Computed values

According to r2SCAN+rVV10, Ag2AuAsSe4 [I-4] has an interband ε2 (0.5 eV) of 9.3, an interband ε2 (0.75 eV) of 17, an interband ε2 (1 eV) of 17, an interband ε2 (1.25 eV) of 8.5, an interband ε2 (1.5 eV) of 5.0 and an interband ε2 (2 eV) of 3.9.